With r2SCAN, we obtain for Ni6AlB3 (Cmc21) a field gradient Vzz (Al) of 3.03 ×10²¹ V/m², a field gradient's asymmetry (Al) of 0.53, a quadrupole coupling size (Al) of 10.8 MHz and a highest NQR line (Al) of 3.08 MHz.